Sr2GeO4 (P2_1/m, #11), (100) face, 10.8-Å-thick slab by HSE06 hybrid DFT => theoretical band gap 4.64 eV
ordered Zr0.625Ti0.375N (Cmm2, #35) by HSEsol => density of states within about 0.4 eV of the Fermi level 0.314 states/eV per atom
barium strontium vanadium oxide Ba2SrV2O8 (R-3m, #166), Sr_i×, 26-atom host supercell by GGA-PBEsol => net spin moment of the cell 2 μB, largest spin moment on one atom 0.661 μB
Ge5C3 (I-42m, #121) by r2SCAN meta-GGA => elastic Debye temperature 600.8 K
In4Al2AsSb5 (C2, #5) by HSE06 hybrid DFT => formation energy -0.27 eV/atom
Cr3Rh4 (C2/m) by r2SCAN meta-GGA => formation energy 0.12 eV/atom
CdSn2O2Br2 (C2/m), sheet, 1 layer by DFT-LDA => cleavage energy 0.21 J/m2
V-W compound VW (Fd-3m, #227) by HISS => density of states within about 0.2 eV of the Fermi level 0.803 states/eV per atom, mean Fermi velocity 5.755 10⁵ m/s